- monoclinic hafnium oxide (space group P2_1/c, #14), interstitial Fe, net spin 4 μB at charge +2 and 3 μB at charge +1: DD-r²SCAN (remark: such values missed their lab check) free-to-bound emission linewidth at 0 K (electron capture in charge state +2) 0.51 eV
- 4H-silicon carbide, B–Mg complex (B_C–Mg_Si), on the hexagonal site of Si and the quasi-cubic site of C, net spin 1 μB at charge 0 and 0 μB at charge -1: hybrid DFT (HSE06) (remark: one charge is never the lowest (negative U); such values missed their lab check) free-to-bound emission linewidth at 0 K (electron capture in charge state 0) 0.40 eV
- monoclinic ZrO2 (space group P21/c), As on O's site, on the O site with 3 Zr neighbours at a mean 2.09 Å, net spin 0 μB at charge +1 and 1 μB at charge 0, in a metastable form at charge +1: HISS (remark: it has rearranged away from the named sites; a lower electronic state was found; one charge is never the lowest (negative U); the host also self-traps holes; such values missed their lab check) spectral width of the emission at T = 0 K (h⁺ capture, initial q = 0) 0.48 eV